Simulation summary

At the rev-vdW-DF2 level, the band of the bend of CH bonded to two C and Hf (mixed with the C-C stretch of CH bonded to two C and Hf; the 2nd highest in wavenumber of 5 such; 2 modes per cell) at the reacting site before the step O-Hf(C5H5)(OH)2* + H2O → O-Hf(OH)3* + CpH (earlier: HfCp(NMe2)3 binds at O-H and loses NMe2 as HNMe2, then H2O replaces the grafted group's NMe2 with OH, releasing HNMe2 (twice)) on α-cristobalite SiO₂(101) surface with 4.9 single silanol groups per nm² (cell covering 1.6 square nanometres) (remark: not checked against measurements) shows an IR intensity per cell from the dynamic dipole normal to the surface of 4.8 km/mol.